Computed values

formula, symmetry, case, functional, remark, result
monoclinic Al2WMo, C2/m, -, DFT-r2SCAN, -, DOS near E_F (about ±0.2 eV) 0.477 states/eV per atom; average Fermi velocity 6.828 10⁵ m/s
tetragonal Th2Ag, I4/mcm, -, DFT-PBEsol, -, DOS near E_F (about ±0.2 eV) 1.239 states/eV per atom; Voigt–Reuss–Hill shear modulus 29.40 GPa; Hill-averaged Young's modulus 78.83 GPa; c11 120.3 GPa; c12 70.47 GPa; c13 60.96 GPa
WHfS2Te2, P-6m2, -1% biaxial strain in the (0001) plane, revPBE, -, DOS near E_F (about ±0.2 eV) 0.536 states/eV per atom
rhombohedral HfNb3N4, R-3m, -, DFT-PBE, -, DOS near E_F (about ±0.2 eV) 0.429 states/eV per atom
rhombohedral HgPbO3, R32, -2% (0001) biaxial strain, DFT-r2SCAN, doubtful, DOS near E_F (about ±0.2 eV) 0.098 states/eV per atom
monoclinic TiW3, P2/m, uniaxial strain ∥ [001]: -0.75%, DFT-PBEsol, -, DOS near E_F (about ±0.2 eV) 0.835 states/eV per atom
tetragonal caesium silver antimony bromide, P4/mmm, external pressure of 6 GPa, SCAN, -, DOS near E_F (about ±0.2 eV) 0.122 states/eV per atom
trigonal Sn2SSe2Te, P3m1, -, DFT (LDA), -, DOS near E_F (about ±0.2 eV) 0.476 states/eV per atom